Simulation summary

amorphous In-Zn-O with In:Zn = 1:3, Zn atom (bonded to 4 O at 1.89 to 2.04 Å), defect-free, quenched sample 2; HSE06 on r2SCAN geometries (remark: such values missed their lab check; a learned potential made the glass); C_Q(⁶⁷Zn) -23.6 MHz